crystal; system; functional; remark; (0/-1) charge transition level above the VBM of monoclinic HfO2 [eV]
near-interface V_O–N defect in the m-HfO2(001)/a-SiO2 stack; defect depth 0.5 Å from interface 2, host m-HfO2; r2SCAN meta-GGA; "one site in one model; the same calculation in HSE06 missed its lab check"; 1.45